First-principles data

When Rh3In4 (space group Cmmm) is calculated with DFT (PBEsol), the V/N is 18.1 Å³ per atom.
When Mg4NbS3O2 (space group Cm) is calculated with SG4, the DOS within ~0.4 eV of EF is 0.419 states/eV per atom.
We ran HSE12 on Rb3ClBr2 (space group Immm) and found that its V/N is 40.3 Å³ per atom.
When scheelite-type barium molybdate (space group I41/a) (-0.75% (001) biaxial strain) is calculated with hybrid DFT (HSE06), the theoretical band gap is 5.61 eV. Experimentally, unstrained BaMoO4 (scheelite, I41/a) has an optical gap of 4.3 eV (powder, solid-state synthesis at 900 C, crystallite size 154 nm, UV-Vis absorption).
When Ga2AlP2As (space group P3m1) (+2.4% biaxial strain in the (0001) plane) is calculated with hybrid DFT (HSE06), the theoretical band gap is 1.85 eV.
When GaSiCN (space group P3m1) is calculated with DFT (PBEsol) (remark: without LO-TO splitting), the highest Γ-point phonon frequency is 776 cm-1.
We ran DFT (PBEsol) on TaRuRhGa (space group F-43m) and found that its formation energy is -0.51 eV/atom.
When K2ScSbTe4 (space group P2/m) is calculated with DFT (PBEsol) (remark: doubtful), the harmonic mean of the directional hole effective masses is 0.534 m0.